First-principles data

Formula, Space group, Functional, Result
Tl2Pd3(P2O7)2, "Imma, no. 74", r²SCAN, electron effective mass m* 1.90 m0
LaMg2In2, "I4/mmm, no. 139", r²SCAN, bulk resistivity times mean free path along the axis where the product is largest 38.4 ×10⁻¹⁶ Ω m²
Rb3TlCe2Se6, C2/m, HSE, computed band gap Eg 1.20 eV
Sc8PTe3Se3, R-3m, r²SCAN, R(450 nm) 25 %; R(550 nm) 31 %; R(633 nm) 46 %; R(650 nm) 48 %